Simulation summary

ScNbO4 (P-4m2) | AM05 | lowest zone-centre optic mode frequency (negative when imaginary) -145.7 cm⁻¹
TiRu₂Al intermetallic (No. 123), uniaxial strain ∥ [001]: +3% | DFT-LDA | electronic density of states near the Fermi level (within about 0.2 eV) 0.592 states/eV per atom | ⟨vF⟩ 4.043 10⁵ m/s | energy relative to the unstrained structure 11.19 meV/atom | longitudinal stress in uniaxial tension (+) or compression (−) 8.955 GPa
PbSi₃C₂Ge₂ (No. 35) | DFT-LDA (remark: doubtful: it includes the strain energy of another functional's geometry) | formation enthalpy 0.44 eV per atom
V₂Se₅ (vanadium selenide) (No. 139) | PET-OMAD-S (machine-learned potential) (remark: without LO-TO splitting) | maximum zone-center phonon frequency (no LO-TO splitting) 315 cm⁻¹